one Li atom on free-standing pristine hexagonal bilayer SiO2 was studied in HSE06+rVV10 on r2SCAN+rVV10 geometries (remark: the same calculation in r2SCAN+rVV10 missed its lab check), where its binding energy at the most stable site, relative to the free atom (positive = bound) equals 0.23 eV and its transition-state energy relative to the isolated atom, for passage through the sheet equals 0.27 eV.
one Zn atom on free-standing monolayer 1H-WSe2 with two neighbouring Se vacancies in the upper face was studied in rev-vdW-DF2 on r2SCAN+rVV10 geometries (remark: the same calculation in r2SCAN+rVV10 missed its lab check), where its binding energy at the most stable site, relative to the free atom (positive = bound) equals 0.40 eV, its transition-state energy relative to the isolated atom, for passage through the sheet equals 2.49 eV, its energy relative to an adatom on the pristine sheet at its deepest site equals -0.26 eV and its energy relative to an adatom on the pristine sheet at the transition state for passing through equals 2.63 eV.
Within rev-vdW-DF2 on r2SCAN+rVV10 geometries, Ga/h-BN (one Ga atom, pristine unsupported monolayer) (remark: the same calculation in r2SCAN+rVV10 missed its lab check) is found to have a binding energy at the most stable site, relative to the free atom (positive = bound) of 0.31 eV and a transition-state energy relative to the isolated atom, for passage through the sheet of 6.83 eV.
Cr adatom on freestanding h-BN (monolayer) with a four-atom pore, made by removing one N and its three neighbours, with each of the 6 rim atoms capped by a single H was studied in r2SCAN+rVV10 (remark: this method missed its lab check), where its binding energy at the most stable site, relative to the free atom (positive = bound) equals 0.31 eV, its transition-state energy relative to the isolated atom, for passage through the sheet equals 0.80 eV, its energy at the most stable site relative to bulk Cr equals 3.44 eV, its transition-state energy for passing through the sheet, relative to bulk Cr equals 4.55 eV, its energy relative to an adatom on the pristine sheet at its deepest site equals -0.05 eV and its energy relative to an adatom on the pristine sheet at the transition state for passing through equals 1.06 eV.
Within r2SCAN+rVV10, Zr adatom on free-standing graphene with a H-passivated six-atom pore (one ring missing), one H on each of the 6 rim atoms (remark: this method missed its lab check; a site away from the opening is lower) is found to have a binding energy at the most stable site, relative to the free atom (positive = bound) of 2.24 eV, an energy at the most stable site relative to bulk Zr of 3.72 eV and an energy relative to an adatom on the pristine sheet at its deepest site of -0.37 eV.
an Pd adatom on a free-standing 1H-MoS<sub>2</sub> monolayer with a single top-side S vacancy, biaxially stretched by 2% was studied in rev-vdW-DF2 on r2SCAN+rVV10 geometries (remark: the same calculation in r2SCAN+rVV10 missed its lab check), where its binding energy at the most stable site, relative to the free atom (positive = bound) equals 4.34 eV, its transition-state energy relative to the isolated atom, for passage through the sheet equals 0.69 eV, its energy relative to an adatom on the pristine sheet at its deepest site equals -1.87 eV and its energy relative to an adatom on the pristine sheet at the transition state for passing through equals 3.15 eV.
a single Ni adatom on suspended graphene containing a triple vacancy was studied in rev-vdW-DF2 on r2SCAN+rVV10 geometries (remark: the same calculation in r2SCAN+rVV10 missed its lab check), where its binding energy at the most stable site, relative to the free atom (positive = bound) equals 6.78 eV and its energy relative to an adatom on the pristine sheet at its deepest site equals -5.27 eV.
The complex of two titanium atoms replacing two molybdenum atoms in molybdenum [Im-3m, No. 229] (108-site supercell, 2.79 Å apart, on lattice sites 2.73 Å apart, sharing no host neighbours) was studied in r²SCAN (remark: this method missed its lab check on indium's pairs in Cu and Ag), where its binding energy E<sub>b</sub> (positive values indicate an attractive interaction) equals -0.235 eV.
Within rev-vdW-DF2 on r2SCAN+rVV10 geometries, Co adatom on free-standing 1L 1H-MoTe<sub>2</sub> with one top-face Te atom exchanged for O (remark: the same calculation in r2SCAN+rVV10 missed its lab check) is found to have a binding energy at the most stable site, relative to the free atom (positive = bound) of 3.28 eV, a transition-state energy relative to the isolated atom, for passage through the sheet of -2.21 eV, an energy relative to an adatom on the pristine sheet at its deepest site of -0.92 eV and an energy relative to an adatom on the pristine sheet at the transition state for passing through of 0.15 eV.
one Ca atom on free-standing monolayer 1H-MoS2 with a vacancy of one Mo and all its six S neighbours was studied in HSE06+rVV10 on r2SCAN+rVV10 geometries (remark: the same calculation in r2SCAN+rVV10 missed its lab check; the empty opening is metastable), where its binding energy at the most stable site, relative to the free atom (positive = bound) equals 5.41 eV, its transition-state energy relative to the isolated atom, for passage through the sheet equals -4.87 eV, its energy relative to an adatom on the pristine sheet at its deepest site equals -3.86 eV and its energy relative to an adatom on the pristine sheet at the transition state for passing through equals -3.33 eV.
The C_i–F_Cu defect pair in copper [Fm-3m, No. 225] (108-atom host supercell, defects separated by 3.44 Å, no host atom adjacent to both, 6 copper atoms next to the carbon) was studied in RPBE on rescaled r2SCAN geometries (remark: not checked against measurements), where its binding energy E<sub>b</sub> (positive values indicate an attractive interaction) equals 0.193 eV.
one Al adatom on free-standing monolayer 1T-PtSe<sub>2</sub> with one Pt vacancy was studied in HSE06+rVV10 on r2SCAN+rVV10 geometries (remark: the same calculation in r2SCAN+rVV10 missed its lab check; a much deeper state that heals the lattice may be missing; a lower state that displaces an atom of the sheet isn't counted), where its binding energy at the most stable site, relative to the free atom (positive = bound) equals 4.68 eV and its energy relative to an adatom on the pristine sheet at its deepest site equals -2.86 eV.